First-principles data

At the DFT-LDA level, Ir6SnGe in P4/nbm shows a density of states within about 0.4 eV of the Fermi level of 0.702 states/eV per atom. At the DFT (PBEsol) level, Ti4Ag3AuZn8 in I4/mmm shows a density of states within about 0.4 eV of the Fermi level of 0.922 states/eV per atom. At the r2SCAN meta-GGA level, NiCu8In5 in Amm2 shows a density of states within about 0.4 eV of the Fermi level of 0.276 states/eV per atom. According to HISS, Fe8Co4GaGe3 in P-43m has a density of states within about 0.4 eV of the Fermi level of 0.301 states/eV per atom, a spin polarisation near the Fermi level of -34.21 % and a largest spin moment on one atom of 3.236 μB. According to DFT (PBEsol), Ru5Rh in C2/m (+2.4% biaxial strain in the (001) plane) has a density of states within about 0.4 eV of the Fermi level of 0.930 states/eV per atom, an energy relative to the unstrained cell of 28.80 meV/atom and a mean in-plane stress, positive in tension of 13.58 GPa. At the DFT (PBEsol) level, Fe14AlGa in Cmmm shows a density of states within about 0.4 eV of the Fermi level of 0.942 states/eV per atom, a spin polarisation near the Fermi level of 3.94 %, a shear modulus (Hill average) of 89.21 GPa, a Young's modulus (Hill average) of 230.5 GPa, a largest spin moment on one atom of 2.344 μB and a Poisson's ratio (Hill average) of 0.292. According to r2SCAN meta-GGA, NbGeC2 in P3m1 (lattice parameters set to NbSiC2 values) has a density of states within about 0.4 eV of the Fermi level of 0.303 states/eV per atom. According to r2SCAN meta-GGA, Sr6AlGaO2 in P4/mmm (P4/mmm chemical order, 33% hetero-pairs) has a density of states within about 0.4 eV of the Fermi level of 0.664 states/eV per atom and an energy relative to the Fm-3m order of -0.410 meV/atom. According to BEEF-vdW, Pt2NiAgCo8 in P2/m (+1% uniaxial strain along [010]) has a density of states within about 0.4 eV of the Fermi level of 1.068 states/eV per atom, a spin polarisation near the Fermi level of -69.86 % and a largest spin moment on one atom of 1.743 μB. At the WC level, Mg2HfZrRh2Ga2 in P-4m2 (P-4m2 chemical order, 100% hetero-pairs) shows a density of states within about 0.4 eV of the Fermi level of 0.453 states/eV per atom. At the DFT-LDA level, Ba3Cr2O8 in R-3m (+2.25% biaxial strain in the (10-10) plane, other dimensions held) shows a density of states within about 0.4 eV of the Fermi level of 0.406 states/eV per atom, a spin polarisation near the Fermi level of 92.49 %, a largest spin moment on one atom of 0.841 μB, an energy relative to the unstrained cell of 9.786 meV/atom and a mean in-plane stress, positive in tension of 4.349 GPa. According to DFT-LDA, UCo2Si2 in Fmmm has a density of states within about 0.4 eV of the Fermi level of 1.782 states/eV per atom and a largest spin moment on one atom of 1.135 μB. At the r2SCAN meta-GGA level, Sr3Au2Fe2O5Se2 in I4/mmm shows a density of states within about 0.4 eV of the Fermi level of 0.193 states/eV per atom, a spin polarisation near the Fermi level of -60.29 % and a largest spin moment on one atom of 4.013 μB. At the r2SCAN-L level, Cu6BiSbSe8 in Amm2 (+3.6% biaxial strain parallel to (001)) (remark: doubtful: the average over energy may be far from the value at the Fermi level itself, and can even change the other way) shows a density of states within about 0.4 eV of the Fermi level of 0.601 states/eV per atom. At the optB88-vdW level, Nb4V4Ru4Al3Ga in P-43m shows a density of states within about 0.4 eV of the Fermi level of 0.522 states/eV per atom, a spin polarisation near the Fermi level of 3.48 % and a largest spin moment on one atom of 2.102 μB. At the BLYP level, Ta4W3Ru in C2/m shows a density of states within about 0.4 eV of the Fermi level of 0.518 states/eV per atom. According to DFT (PBEsol), MgTi2O4 in Fd-3m (+2.4% uniaxial strain along [111]) has a density of states within about 0.4 eV of the Fermi level of 0.589 states/eV per atom, an energy relative to the unstrained cell of 3.409 meV/atom and a uniaxial stress, positive in tension of 4.463 GPa. At the r2SCAN meta-GGA level, Ti8Co3Cu5 in P4mm shows a density of states within about 0.4 eV of the Fermi level of 0.772 states/eV per atom, a spin polarisation near the Fermi level of -21.33 % and a largest spin moment on one atom of 1.617 μB. At the r2SCAN meta-GGA level, Ir4SiGe in Pmn21 (sheared by +1.8% between the [100] and [001] axes) shows a density of states within about 0.4 eV of the Fermi level of 0.481 states/eV per atom, an energy relative to the unstrained cell of 1.527 meV/atom and a shear stress of 1.966 GPa. At the r2SCAN meta-GGA level, AgFeSnSe4 in Imma (+2% biaxial strain in the (001) plane) shows a density of states within about 0.4 eV of the Fermi level of 0.272 states/eV per atom, a spin polarisation near the Fermi level of -34.33 % and a largest spin moment on one atom of 1.221 μB. At the MS0 level, VRu2Ga in P42/mmc (remark: doubtful) shows a density of states within about 0.4 eV of the Fermi level of 0.310 states/eV per atom. According to HSE06+D3(BJ), Sn5SSe5Te4 in P3m1 (biaxially strained by +2% in the (0001) plane, cell otherwise fixed) has a density of states within about 0.4 eV of the Fermi level of 0.124 states/eV per atom. At the r2SCAN meta-GGA level, WRe2S2Se2Te2 in P3m1 shows a density of states within about 0.4 eV of the Fermi level of 0.519 states/eV per atom. At the optB88-vdW level, RuSn4 in P3121 shows a density of states within about 0.4 eV of the Fermi level of 0.477 states/eV per atom.